Computed values

## B-Nb2O5 (C2/c), -1.6% uniaxial strain parallel to [010]
HSE06+D3(BJ) results
calculated energy band gap: 4.0 eV
measured: unstrained Nb2O5 (amorphous): band gap 3.4 eV

## Ni6GaAl (P4/mmm), +2% biaxial strain in the (001) plane, other dimensions held
PBEsol results
calculated energy band gap: 0.0 eV